Calculated properties

Calculations on In2SnTe (#122) with HSE06 yield a calculated direct band gap of 0.34 eV, a calculated Eg^SOC of 0.14 eV and a calculated direct gap Eg,dir with spin-orbit coupling included of 0.14 eV.

Calculations on Sr2PdAg3Ga4 (#115) with r2SCAN yield an elastic constant C11 of 90.9 GPa, an elastic constant C12 of 36.4 GPa, an elastic constant C13 of 63.6 GPa, an elastic constant C33 of 84.0 GPa, an elastic constant C44 of 26.9 GPa and an elastic constant C66 of 19.4 GPa.

Calculations on CrCo5Ir6 (#71) with r2SCAN yield a bulk resistivity times mean free path along the axis where the product is largest of 8.60 ×10⁻¹⁶ Ω m² and a spin polarization of the current of -12 %.

Calculations on CrV2O5 (#9) with r2SCAN+U yield a conduction-band effective mass along the bc-plane normal of 3.5 m_e, an electron effective mass along [001] of 5.5 m_e and an electron mass parallel to the b-axis of 15 m_e.